First-principles data

Within WC, the (110) surface of Mg3AuZn2 (P4/mmm) (4.7 Å film) (remark: doubtful: it includes the strain energy of another functional's geometry) is found to have a surface energy of 1.0 J/m2. Within vdW-DF, CrFeCoGa intermetallic (#216) is found to have a density of states within about 0.2 eV of the Fermi level of 0.835 states/eV per atom, a mean Fermi velocity of 0.900 10⁵ m/s, a spin polarisation near the Fermi level of 93.02 % and a largest spin moment on one atom of 1.613 μB. Within rigid-ion Morse (force field), the (010) surface of ScAlO3 (P21/m) (6.5 Å film) is found to have a surface energy of 1.9 J/m2. A substitutional Rb impurity at the K site in K2HfH6 (potassium hafnium hydride) (P-62m, no. 189) (16.7% Rb) was studied in hybrid DFT (HSE06), where its lattice constant a equals 6.394 Å, its lattice constant c equals 3.276 Å, its mean distance from the doped site to its 9 nearest neighbours equals 2.766 Å and its change in volume per atom equals 1.878 %.